First-principles data

Calculations on the dissociation of adsorbed RuO3(OH) into adsorbed RuO4 and H on the Al/Ru-terminated RuAl(110) surface with r2SCAN+rVV10//rev-vdW-DF2 (remark: this method puts whole depositions too far uphill; the slab's lower magnetic state isn't used) yield a reaction energy (each species adsorbed separately) of -0.78 eV.
With HSE06 on r2SCAN geometries, we obtain for an O atom (bonded to 3 In and 1 Zn; 2.87 Å from the defect) at interstitial H (charge -1; as H on metal; nearest metals In at 1.9 Å, In at 2.0 Å, In at 2.8 Å, Zn at 3.0 Å and In at 3.2 Å) in amorphous indium-zinc oxide (5:1 In:Zn) (remark: such values missed their lab check; a learned potential made the glass; usually not the lowest form at this charge; includes a lasting rearrangement of the glass) a quadrupole coupling C_Q of ¹⁷O of -1.39 MHz.
With r2SCAN, we obtain for the C_Ge-N_Ge complex in diamond-cubic germanium (at the measured lattice, charge -1, C3v symmetry, local vibrational mode: the highest of 3, 2-fold degenerate) (remark: the cell may be too small) a share of the mode's kinetic energy (on the defect's C) of 0.93, a share of the mode's kinetic energy (on a Ge 1.95 Å from the defect's C, the highest in share of 3 such) of 0.02, a share of the mode's kinetic energy (on a Ge 1.95 Å from the defect's C, the 2nd highest in share of 3 such) of 0.02 and a share of the mode's kinetic energy (on a Ge 1.95 Å from the defect's C, the 3rd highest in share of 3 such) of 0.02.
With HSE06 on r2SCAN geometries, we obtain for an O atom (bonded to 1 Ga and 3 Zn; to 1 Ga and 2 Zn without the defect; 2.82 Å from the defect) at an O vacancy holding one H (charge -1; as H on metal; the missing O was bonded to 3 Ga; nearest metals Ga at 1.5 Å, Ga at 1.7 Å, Ga at 2.1 Å, Zn at 3.6 Å and Ga at 3.6 Å) in amorphous Ga-Zn oxide (Ga:Zn = 2:1) (remark: such values missed their lab check; a learned potential made the glass; metals trap two of the electrons) a quadrupole coupling C_Q of ¹⁷O of -3.14 MHz.